Simulation summary

amorphous Si₄₆N₃₂C₂₆H₂₈ (SiCN:H, [H] = 21 at.%), reaction Si-N + H2 → Si-H + H-N of one molecule with one Si-N bond, for one typical Si–N bond of length 1.81 Å, Si bound to 3 N and 1 C, departing N bound to 3 Si, Si–N–Si angles of 113° and 121° to this bond
functional: rev-vdW-DF2 on r2SCAN+rVV10 geometries
remark: the same calculation in r2SCAN+rVV10 missed its lab check on reaction energies; the glass is a bond-switching model; other bonds change too; this glass's gap and easiest reactions may be those of defects
reaction energy (from the free gas and the empty glass, negative if favourable): 1.23 eV

hydroxylated α-Al₂O₃ (0001) with a bridging OH density of 15.3 nm⁻², reaction O-H* + O-Ta(NMe2)4* → (O)2Ta(NMe2)3* + HNMe2 (later ligand exchange; following O-H* + Ta(NMe2)5 → O-Ta(NMe2)4* + HNMe2; the grafted Ta is bonded to one O of the surface), lateral cell size 1.37 nm²
functional: r2SCAN+rVV10
remark: not checked against measurements
reaction energy (to the separated products): -0.47 eV
reaction energy (to the separated products, at the best site found): -0.66 eV
reaction energy (to the adsorbed products, before desorption): -0.80 eV
desorption energy of the gaseous product: 0.33 eV

AbA–BcB stacking of bilayer WSSe with its Se-W-S sheets in Se-to-Se contact, compressive normal stress of 2 GPa across the layers, letters run bottom to top, capital letters denote anions
functional: optB86b-vdW
remark: not checked against measurements; sensitive to the choice of valence shells
interlayer spacing between the facing atomic planes: 3.035 Å

β-trisilicon tetranitride (P6₃/m), Pt(Si), defect charge of -2
functional: r2SCAN meta-GGA
remark: the ground state's spin is unsure
Bader charge of N (one atom 3.3 Å from the defect's centre): -2.32 e
Bader charge of Si (one atom 3.4 Å from the defect's centre): 3.08 e

clean (110) face of TiO₂ in the rutile structure, surface Ti atom (bonded to 4 O, and to 2 F of the adsorbate; 1.2 Å below the adsorbate-free surface's top heavy atom; Ti-O 1.78 to 2.08 Å, Ti-adsorbate F 1.98 to 2.06 Å) beside reacted MoF6 (split into F4MoO (with O from the slab, on O and Ti) and 2 × F (on Ti)), surface coverage 0.87 nm⁻²
functional: r2SCAN ΔSCF on r2SCAN+rVV10 geometries
remark: its lab check passed, but had no case like this; its calibration, in a metal, may not carry over; other products may be lower; less sure for a transition metal in a compound
core-level Ti 2p3/2 binding energy (from the vacuum level of the adsorbate-free surface, calibrated to one measured line): 463.72 eV

bare rutile SnO2(110), ordered monolayer of the sulfonic acid C8H18O3S (R-SO3H → RSO3* + H*, R = octyl, H* on a surface anion), 3.11 molecules per nm², 2 per cell
functional: rev-vdW-DF2
remark: this kind of calculation missed its lab check; sensitive to the slab's thickness
monolayer thickness (from the uncoated surface's top atom to the molecules', not counting H): 7.4 Å

(111) face of bare iridium, ordered monolayer of the phosphonic acid C11H26NO3P (R-PO(OH)2 → RPO3H* + ½ H2, R = 11-aminoundecyl), 3.93 molecules/nm², 1 per cell
functional: rev-vdW-DF2
remark: not checked against measurements; a thicker slab probably binds a little more strongly
reaction energy per molecule (from the uncoated surface and the gas, negative if favourable): -2.24 eV
reaction energy per area (from the uncoated surface and the gas, negative if favourable): -8.8 eV/nm²

wurtzite aluminium nitride, Zn(Al), charge 0, spin 1/2, about C3v symmetry, nucleus: Al with 4 N at 1.89 to 1.90 Å, 4.91 Å from the atom with the most spin, mean of 3 alike
functional: r2SCAN on HSE06 geometries
quadrupole coupling eQVzz/h of ²⁷Al: 1.23 MHz
net spin on the atom (in its Voronoi cell): 0.003 electrons

V_O + F near the interface of a-SiO₂ on a-InGaZnO₄, depth in a-SiO₂ = 0.1 Å, relative to interface 2
functional: HSE06 hybrid DFT
remark: one site in one model; a metastable level; the glass itself may hold the carrier; this method missed its lab check
transition level above valence band of amorphous InGaZnO4 (0/-1): 2.33 eV

regular Si atom (as a self-trapping site) near the interface of HfO2/nitrided SiO2 on Si(001), SiO₂/Si(001) interface 1 (upper Si face), 2.3 Å into the a-SiO₂, site coordinated by 4 O
functional: TASK
remark: one site in one model; shallow levels aren't counted
stable charge across the gap of Si: 0.00 e

bixbyite yttrium sesquioxide, Ca(Y)-Zr(Y), charge -1, spin 1/2, on the Y site with 6 O at a mean 2.28 Å and the Y site with 6 O at a mean 2.28 Å, about C1 symmetry, nucleus: Zr with 6 O at 2.14 to 2.29 Å, part of the defect and with the most spin
functional: r2SCAN on HSE06 geometries
remark: hardly checked against measurements for such a metal; the isotropic part lacks core polarization; in a test radical the isotropic part was over 25% off the all-electron value
axial ⁹¹Zr hyperfine coupling b (A∥ = a + 2b): -8.99 MHz

chlorine-passivated Si₀.₅Ge₀.₅(100)-2×1 surface (one Cl on each dimer atom), surface Si atom (bonded to Si and 2 Ge, and to O of the adsorbate; 2.7 Å below the adsorbate-free surface's top heavy atom) beside intact adsorbed O2, surface coverage 0.82 nm⁻²
functional: HSE06 ΔSCF on r2SCAN+rVV10 geometries
remark: one random arrangement of the alloy; at best metastable, as a reacted form is lower; a bond of the surface opens
core-level Si 2p3/2 binding energy (from the vacuum level of the adsorbate-free surface, calibrated to one measured line): 106.03 eV
core-level Si 2p3/2 binding-energy shift (relative to the substrate's own line): 0.60 eV

zero-bias MIM junction of FE Hf₀.₅Zr₀.₅O₂(001) (Pca2_1) with Mo(110) on both sides, 8 cation planes thick, ordered alloy, bcc Mo strained to fit the film, single domain, polarization counted from cubic fluorite, with Ge in place of all the outermost cations at its top interface, polarized away from the top interface
functional: r2SCAN+rVV10
remark: not checked against measurements; an interface reacted; the film became distorted at an interface
out-of-plane electric field in the film (negative if it opposes the polarization): -7.1 MV/cm

the gas-phase dissociation RhCp(CO)(thf) → Rh(CO)(thf) + Cp, thf: tetrahydrofuran
functional: r2SCAN-D4//ωB97X-D3(BJ)
remark: not checked against measurements
bond dissociation energy at 0 K: 2.90 eV

Si nitride Si-N scission by HF (SiF₃-NHSiH₃ cluster, aqueous phase), associative pathway, 6 additional explicit waters, etchant concentration 1 mol/L
functional: ωB97M-V/C-PCM//B3LYP-D4
remark: this method missed its lab check
Gibbs energy of the reactant complex relative to the separated reactants (25 °C): 44.1 kJ/mol
Gibbs energy of the first transition state relative to the separated reactants (Si-F forms and H transfer, 25 °C): 48.9 kJ/mol
Gibbs energy of the first intermediate relative to the separated reactants (adduct, 25 °C): 2.9 kJ/mol
Gibbs energy of the second transition state relative to the separated reactants (H transfer, 25 °C): 6.5 kJ/mol
Gibbs energy of the second intermediate relative to the separated reactants (adduct, 25 °C): -18.2 kJ/mol
Gibbs energy of the third transition state relative to the separated reactants (Si-O forms, 25 °C): 4.6 kJ/mol

single Mg adatom at a densely packed step edge of Ni(100)
functional: transition-state theory on r2SCAN+rVV10 with RPBE's prefactor
remark: this method missed its lab check on barriers; the prefactor is assumed, and may be tenfold off
rate per path of descending the step by exchange (25 °C): 6.8e-06 s⁻¹
rate per path of descending the step by exchange (100 °C): 0.026 s⁻¹
rate per path of descending the step by exchange (250 °C): 310 s⁻¹
rate per path of descending the step by exchange (400 °C): 57000 s⁻¹

c-boron nitride, C(B), charge +1, Td symmetry, atom: the defect's C, with 4 N as neighbours
functional: RPBE at r2SCAN's lattice
single-atom (Einstein) wavenumber (stiffest axis, with all other atoms held): 943 cm-1

an O vacancy near the interface of orthorhombic HfO2(100) on amorphous SiO2, 5.0 Å into the amorphous SiO2 from interface 1, total charge 0, reaction: Si-Si + H2O → Si-OH + H-Si
functional: r2SCAN meta-GGA
remark: one path at one site in one model; may include a change elsewhere in the stack; the products have a lower arrangement; the start differs between HSE06 and r2SCAN; only H's modes are counted, with one too many at the saddle; not checked against measurements
zero-point correction to the forward barrier (with hydrogen): -0.069 eV
zero-point correction to the forward barrier (with deuterium): -0.049 eV
zero-point correction to the reverse barrier (with hydrogen): -0.001 eV
zero-point correction to the reverse barrier (with deuterium): 0.000 eV
zero-point correction to the reaction energy (with hydrogen): -0.069 eV
zero-point correction to the reaction energy (with deuterium): -0.048 eV

clean monoclinic ZrO₂(1̄11) slab, surface O atom (bonded to 2 Zr, and to Zr of the adsorbate; 0.1 Å above the adsorbate-free surface's top heavy atom) beside intact adsorbed Zr(NEtMe)4, surface coverage 0.75 nm⁻²
functional: PBEsol ΔSCF on r2SCAN+rVV10 geometries
remark: its lab check passed, but had no case like this
core-level O 1s binding energy (from the vacuum level of the adsorbate-free surface, calibrated to one measured line): 534.75 eV
core-level O 1s binding-energy shift (relative to the substrate's own line): -0.59 eV

intermediate of the gas-phase abstraction RhCl3 + GeH3 → RhCl2 + GeH3Cl, doublet, with both the old and the new bonds
functional: ωB97X-D3(BJ)
total Hirshfeld charge on the first reactant's atoms: -0.26 e
net spin population on the first reactant's atoms: 1.00

addition channel of the gas-phase WO₂Cl₂ + GeH₄ reaction leading to W(GeH₃O)(OH)Cl₂
functional: ωB97X-D3(BJ)
H-Ge distance (broken bond, in the product): 4.92 Å
H-Ge Mayer bond order (broken bond, in the product): 0.00
H-O distance (new bond in the product): 0.97 Å
H-O Mayer bond order (new bond in the product): 0.94
Ge-O distance (new bond in the product): 1.81 Å
Ge-O Mayer bond order (new bond in the product): 0.86

polar Pca2₁ ZrO₂ with cation-site fractions of 12.5% Y and 6.25% W, at zero stress, one Zr₂₆Y₄W₂O₆₄ SQS realization, spatially uniform switching, roles of polar and spacer layers exchanged
functional: r2SCAN+rVV10
remark: not checked against measurements
switching barrier: 21.0 meV per formula unit
energy of the reversed state relative to the start, with the dopants left in place: 3.0 meV per formula unit
spontaneous polarization (half the charge switched along c): 48.0 μC/cm²

m-hafnium(IV) oxide, Lu(Hf)-Zr(Hf), charge -1, atom: O with 1 Zr at 2.00 Å, 1 Hf at 2.09 Å and 1 Lu at 2.15 Å, 2.0 Å from the defect
functional: PBEsol ΔSCF on r2SCAN geometries
remark: such values missed their lab check
core-level O 1s binding-energy shift (relative to the same site in the perfect crystal): -0.50 eV
core-level O 1s binding-energy shift (relative to the mean over O's sites in the perfect crystal): -0.74 eV

V_O defect in the interface region of a-La₂O₃ on a-HfO₂, distance to interface 2 = 5.2 Å, in a-HfO₂, Hf coordination number 3
functional: r2SCAN meta-GGA
remark: one site in one model; shallow levels aren't counted; includes a wider rearrangement of the stack; a lower structure may be missing
stable charge with the Fermi level at the VBM of amorphous La2O3: 2 e
stable charge with the Fermi level at the CBM of amorphous La2O3: -2 e